Simulation summary

Task: estimate the HSE06-D3(BJ)//r²SCAN+rVV10 result for the reaction H2Se(g) → SeH* + H* (dissociative adsorption) at neighbouring atoms of two dimers in one row (bare Si and bare Si) on otherwise hydrogen-covered silicon (001)-(2×1) surface (2.36 nm² surface cell) (remark: not checked against measurements).
Answer: adsorption energy before reaction (negative if bound) -0.81 eV and energy change on going from the separated reactants to the product -3.06 eV